According to r2SCAN+rVV10, hexagonal ZrB2(10-11) grown on tetragonal SnO2(110) has a shortest distance across the interface of 1.48 Å and a dipole potential step across the interface of -1.70 eV.
According to r2SCAN+rVV10, P-3m1 Ti2O(01-11) on P63mc GaN(10-10) has a shortest distance across the interface of 2.00 Å and a dipole potential step across the interface of -0.358 eV.
At the r2SCAN+rVV10 level, cubic PtAl(100) grown on cubic RuGe(100) shows a shortest distance across the interface of 2.48 Å and a dipole potential step across the interface of -0.132 eV.
At the r2SCAN+rVV10 level, cubic YSb(100) grown on tetragonal PrOCl(001) shows a shortest distance across the interface of 3.03 Å and a dipole potential step across the interface of 0.593 eV.
At the r2SCAN+rVV10 level, C2/m TiO(001) on P63mc AlN(10-10) shows a shortest distance across the interface of 1.87 Å and a dipole potential step across the interface of -0.326 eV.
At the r2SCAN+rVV10 level, fcc Al(110) grown on cubic CeO2(110), lattice match 3 shows a shortest distance across the interface of 1.80 Å and a dipole potential step across the interface of 0.654 eV.
According to r2SCAN+rVV10, P42/mnm TaO2(100) on Pnma SnSe(100) has a shortest distance across the interface of 2.34 Å and a dipole potential step across the interface of 1.21 eV.
According to r2SCAN+rVV10, I41/amd LuPO4(100) on Fd-3m Si(111) has a shortest distance across the interface of 1.89 Å.
At the r2SCAN+rVV10 level, hexagonal MoC(11-20) grown on chalcopyrite AgAlTe2(101) shows a shortest distance across the interface of 1.98 Å and a dipole potential step across the interface of -0.492 eV.
According to r2SCAN+rVV10, Fd-3m LaPt2(111) on Fm-3m BaSe(100) has a shortest distance across the interface of 2.52 Å and a dipole potential step across the interface of 1.57 eV.
At the r2SCAN+rVV10 level, orthorhombic NbB(010) grown on c-BN(110), lattice match 2 shows a shortest distance across the interface of 2.12 Å and a dipole potential step across the interface of -1.12 eV.
At the r2SCAN+rVV10 level, cubic RuAl(100) grown on orthorhombic Ag2GeS3(110) shows a shortest distance across the interface of 2.27 Å and a dipole potential step across the interface of -0.905 eV.